Calculated properties

rhombohedral AlP (space group R-3m)
functional: DFT-PBE
electronic density of states near the Fermi level (within about 0.2 eV): 0.437 states/eV per atom
mean Fermi velocity ⟨v_F⟩: 14.02 10⁵ m/s

hexagonal Sc₂CO (space group P-6m2)
functional: DFT-PBEsol
electronic density of states near the Fermi level (within about 0.2 eV): 0.080 states/eV per atom

hexagonal Ba₂CuTe₃ (space group P-6)
functional: MS2
electronic density of states near the Fermi level (within about 0.2 eV): 0.960 states/eV per atom

β1-Cu₃Al
functional: DFT-PBE
electronic density of states near the Fermi level (within about 0.2 eV): 0.274 states/eV per atom
mean Fermi velocity ⟨v_F⟩: 11.72 10⁵ m/s
arithmetic mean of the Voigt and Reuss shear moduli: 33.75 GPa
Hill Young's modulus E_H: 93.23 GPa
elastic stiffness coefficient c11: 134.2 GPa
elastic stiffness coefficient c12: 129.2 GPa
experiment: Cu3Al (bcc, Im-3m): Young's modulus = 81.4 GPa (polycrystal, 873 K)